First-principles data

Crystal & System & Method & Remark & Result \\
\hline
In-Ga-Zn oxide (amorphous, 1:3:2 metal atomic ratio) & O atom (bonded to 2 In, 1 Ga and 1 Zn at 1.94 to 2.37 Å), defect-free, melt-quenched sample 4 & DFT (r2SCAN) & such values missed their lab check; a learned potential made the glass & oxygen-17 quadrupolar coupling C_Q 4.63 MHz; quadrupolar asymmetry parameter η$_Q$ 0.39 \\
diamond cubic Si & Os in an interstitial position, charge +1, spin 1/2, about D2d symmetry, nucleus: Si with 4 Si at 2.35 to 2.36 Å, 4.5 Å from the atom with the most spin, mean of 8 alike & hybrid DFT (HSE06) & sensitive to the k-mesh; the isotropic part lacks core polarization & weakest principal silicon-29 hyperfine coupling -4.20 MHz; ²⁹Si A-tensor principal component of second-largest magnitude -4.54 MHz; largest-magnitude principal component of A(²⁹Si) -5.46 MHz \\
amorphous InGaZnO$_4$ (a-InGaZnO$_4$) & O atom (bonded to 1 In, 1 Ga and 1 Zn; to 1 In, 2 Ga and 1 Zn without the defect; 3.74 Å from the defect) at interstitial H (charge -1; as a hydroxyl; nearest metals Zn at 2.4 Å, Ga at 2.5 Å, Ga at 2.7 Å, Zn at 2.9 Å and Zn at 2.9 Å) & LAK on r2SCAN geometries & such values missed their lab check; a learned potential made the glass; it may ionize in a larger cell; metals trap two of the electrons, and in HSE06 such forms are almost never as stable as charge +1; the sign means little, as η is near 1 & oxygen-17 quadrupolar coupling C_Q -3.15 MHz \\
parallel bilayer of boron phosphide on MoS2 in AbA Ca stacking & site letters run upward, cations lowercase and anions uppercase, layers constrained to equal in-plane lattice constants & rev-vdW-DF2 with spin-orbit coupling & not checked against measurements & VBM at K relative to the vacuum level above -5.295 eV; fraction of the VBM probability density in layer 1 from the bottom 8 %; fraction of the VBM probability density in layer 2 from the bottom 92 %; E$_{CBM}$(K) − E$_{vac}$ (top side) -4.366 eV; layer 1 contribution to the CBM (layers counted from the bottom) 11 %; layer 2 contribution to the CBM (layers counted from the bottom) 89 % \\
gas-phase dissociative electron attachment e⁻ + InCl(NEt2) → InCl + NEt2⁻ & - & ωB97M-V//ωB97X-D3(BJ) & not checked against measurements & 0 K thermochemical threshold energy -0.12 eV \\
sapphire (Al$_2$O$_3$) & P substitutional on O, direction-averaged, q = -1, n$_{def}$ = 1e20 cm⁻³, carrier-phonon scattering not included & PBEsol (partly with r2SCAN force constants) + T-matrix and Boltzmann transport & the same calculation in r2SCAN missed its lab check on dopants that give free carriers; the defect's scattering is probably a little low & κ$_L$ (300 K, boundary MFP 20 nm) 9.92 W/m-K; κ$_L$ (300 K, boundary MFP 100 nm) 15.3 W/m-K; κ$_L$ (300 K, boundary MFP 1000 nm) 22.4 W/m-K \\
Ir(111) (clean surface) & C atom (in CH; bonded to H, and to 3 Ir of the surface) of reacted CH2 (split into CH (on Ir) and H (on Ir)), adsorbed at an areal density of 0.98/nm² & PBEsol ΔSCF on r2SCAN+rVV10 geometries & other products may be lower & E$_B$(C 1s) (E$_F$ = 0, calibrated to one experimental line) 283.91 eV \\
CH$_3$C(CH$_2$)(CH$_3$)N on Mo(111) & - & rev-vdW-DF2 & - & shortest C–Mo bond length between adsorbate and surface 2.25 Å; shortest N–Mo bond length between adsorbate and surface 2.11 Å; longest C–C bond in the adsorbed species 1.55 Å; d_C–N of the adsorbed species 1.52 Å \\